First-principles data

Task: estimate the r²SCAN+U result for monoclinic BaO8V3 (#11).
Answer: mean free path at which the normalized cumulative κph reaches 0.5 at 300 K in r²SCAN+U BTE calculations 1.2 nm, four-phonon contribution to the total scattering rate of heat-carrying phonons at 300 K (BTE, r2SCAN+U) 24.1 % and proportion of r2SCAN+U κ_lat remaining with grain-boundary scattering in 50 nm grains at 300 K 93.8 %

Task: estimate the r²SCAN+U result for orthorhombic MoO3Y (#62).
Answer: mean free path at which the normalized cumulative κph reaches 0.5 at 300 K in r²SCAN+U BTE calculations 2.8 nm and four-phonon contribution to the total scattering rate of heat-carrying phonons at 300 K (BTE, r2SCAN+U) 28.3 %

Task: estimate the r²SCAN+U result for Na2FeF5 (C2/c).
Answer: mean free path at which the normalized cumulative κph reaches 0.5 at 300 K in r²SCAN+U BTE calculations 7.9 nm and four-phonon contribution to the total scattering rate of heat-carrying phonons at 300 K (BTE, r2SCAN+U) 24.9 %

Q: What does r²SCAN+U give for LuTiO3 (Pnma)?
A: The mean free path at which the normalized cumulative κph reaches 0.5 at 300 K in r²SCAN+U BTE calculations is 31.9 nm, the four-phonon contribution to the total scattering rate of heat-carrying phonons at 300 K (BTE, r2SCAN+U) is 9.0 % and the proportion of r2SCAN+U κ_lat remaining with grain-boundary scattering in 50 nm grains at 300 K is 62.8 %.

Task: estimate the r²SCAN+U result for rhombohedral F6MnSn (#148).
Answer: mean free path at which the normalized cumulative κph reaches 0.5 at 300 K in r²SCAN+U BTE calculations 11.8 nm and four-phonon contribution to the total scattering rate of heat-carrying phonons at 300 K (BTE, r2SCAN+U) 18.9 %

Q: What does r²SCAN+U give for monoclinic AlCa6Cr3O24Si6 (#15)?
A: The mean free path at which the normalized cumulative κph reaches 0.5 at 300 K in r²SCAN+U BTE calculations is 68.0 nm and the four-phonon contribution to the total scattering rate of heat-carrying phonons at 300 K (BTE, r2SCAN+U) is 2.8 %.

Q: What does r²SCAN+U give for SrMgCr(PO4)2 (P-1)?
A: The mean free path at which the normalized cumulative κph reaches 0.5 at 300 K in r²SCAN+U BTE calculations is 13.7 nm and the four-phonon contribution to the total scattering rate of heat-carrying phonons at 300 K (BTE, r2SCAN+U) is 22.2 %.

Q: What does r²SCAN+U give for Li5Ni2(PO4)3 (P-1)?
A: The mean free path at which the normalized cumulative κph reaches 0.5 at 300 K in r²SCAN+U BTE calculations is 12.6 nm and the four-phonon contribution to the total scattering rate of heat-carrying phonons at 300 K (BTE, r2SCAN+U) is 14.4 %.

Q: What does r²SCAN+U give for orthorhombic beryllium ferrite (#62)?
A: The mean free path at which the normalized cumulative κph reaches 0.5 at 300 K in r²SCAN+U BTE calculations is 59.6 nm and the four-phonon contribution to the total scattering rate of heat-carrying phonons at 300 K (BTE, r2SCAN+U) is 4.8 %.

Task: estimate the r²SCAN+U result for alpha-FeSO4 (Cmcm).
Answer: mean free path at which the normalized cumulative κph reaches 0.5 at 300 K in r²SCAN+U BTE calculations 14.7 nm and four-phonon contribution to the total scattering rate of heat-carrying phonons at 300 K (BTE, r2SCAN+U) 10.9 %

Q: What does r²SCAN+U give for MnSO4 (Cmcm)?
A: The mean free path at which the normalized cumulative κph reaches 0.5 at 300 K in r²SCAN+U BTE calculations is 10.4 nm and the four-phonon contribution to the total scattering rate of heat-carrying phonons at 300 K (BTE, r2SCAN+U) is 14.0 %.

Task: estimate the r²SCAN+U result for triclinic FeO6Sn2Zn (#1).
Answer: mean free path at which the normalized cumulative κph reaches 0.5 at 300 K in r²SCAN+U BTE calculations 48.5 nm and four-phonon contribution to the total scattering rate of heat-carrying phonons at 300 K (BTE, r2SCAN+U) 10.3 %